Computed values

- α-quartz SiO2, vacancy–H defect pair (V_Si–H_i), charge -2, spin 1/2, about C1 symmetry, nucleus: Si with 5 O at 1.63 to 1.87 Å, 1.64 Å from the atom with the most spin: DFT-HSE06 net spin on the atom (in its Voronoi cell) -0.012 electrons, net s spin on the atom (in its PAW sphere) -0.006 electrons, net p spin on the atom (in its PAW sphere) -0.010 electrons
- GaInZnO4 (#160), Er atom occupying a Zn lattice site, ordered model, charge +1, no free-carrier scattering, 1e20 defects/cm³, averaged over directions: r2SCAN + T-matrix and Boltzmann transport (remark: this method missed its lab check on dopants that give free carriers; the defect's scattering is probably a little low; the real, disordered material conducts heat much less well) lattice thermal conductivity at 300 K (free paths limited by boundaries to 20 nm) 4.96 W/(m K), lattice thermal conductivity at 300 K (free paths limited by boundaries to 100 nm) 7.89 W/(m K), lattice thermal conductivity at 300 K (free paths limited by boundaries to 1000 nm) 12.4 W/(m K)